A surface Si atom (bonded to Si and 2 Ge, and to O of the adsorbate; 0.1 Å below the adsorbate-free surface's top heavy atom) beside reacted hexafluoroacetylacetone (enol) (turned into C5H3F6O2 (with H from the slab, on Si)) on H:Si0.5Ge0.5(100)-(2×1) with both atoms of every dimer singly H-terminated (coverage 0.82 per nm²) was studied in r2SCAN+rVV10 (remark: one random arrangement of the alloy; other products may be lower), where its silicon–silicon bond length equals 2.36 angstrom, its d_min(Si–Ge) equals 2.40 angstrom, its longest Si–Ge bond equals 2.44 angstrom and its Si(surface)-O(adsorbate) bond distance equals 1.68 angstrom. Within r2SCAN+rVV10, a surface Si atom (bonded to Si and 4 Ti, and to Ta of the adsorbate; 0.1 Å below the adsorbate-free surface's top heavy atom; one of 2 alike) beside reacted TaCl5 (split into Cl4Ta (on Si and Ti) and Cl (on Ti)) on clean (001) face of TiSi2 in the C54 structure (coverage 0.64 per nm²) (remark: the thin slab distorts; the surface is metastable, as it has a lower form; other products may be lower) is found to have a silicon–silicon bond length of 2.42 angstrom, a d_min(Si–Ti) of 2.52 angstrom, a longest Si–Ti bond of 2.80 angstrom and a Si(surface)-Ta(adsorbate) bond distance of 2.50 angstrom.